Compound & Symmetry & Functional & Result \\
\hline
Pt2Cu5 & C2/c & r2SCAN meta-GGA & average interband dielectric loss factor ε″ over the 800–2500 nm band 40 \\
C$_{2}$H$_{7}$N$_{5}$O$_{4}$ & #14 & r2SCAN+rVV10 & E$_{hull}$ 412 meV per atom; crystal binding energy relative to isolated atoms 4.05 eV per atom; ρ 1.78 g/cc \\